DFT results

## trigonal Zn$_3$SiGe$_2$C$_3$S$_3$ (#157), ordered P31m structure with 33% unlike-atom pairs
rSCAN results
remark: doubtful: it includes the strain energy of another functional's geometry
energy relative to the P31m order with 67% unlike pairs: 7.075 meV/atom

## In3AlGa2P3Sb3 (P31m), P31m order with 33% unlike pairs
HSE06 results
energy relative to the P31m order with 67% unlike pairs: -0.239 meV/atom